transition-state theory on r2SCAN+rVV10 (no better than guessing on published processes) predicts that the initial uptake of HfCl4 with no inhibitor on amorphous WO3 slab model of tungsten native oxide with 4.1 OH/nm² relative to an amorphous SiO2 slab with 4.1 OH/nm² (precursor pressure at the surface 10 Pa) (remark: this method missed its lab check on sticking probabilities; first steps on ideal surfaces, not a film's selectivity; one patch of a glass that a learned potential made; the slab has a lower form; this approach missed its lab check on selectivity) has a log₁₀ of the uptake-rate ratio of oxidized W to SiO2 at 150 °C of 0.0, a log₁₀ of the uptake-rate ratio of oxidized W to SiO2 at 250 °C of 0.0 and a log₁₀ of the uptake-rate ratio of oxidized W to SiO2 at 350 °C of 0.0.